First-principles data

PBEsol run on K2Cd2STeSe (space group Cm), -0.75% biaxial strain in the (001) plane finished: energy relative to the unstrained cell = 0.485 meV/atom, mean in-plane stress, positive in tension = -0.248 GPa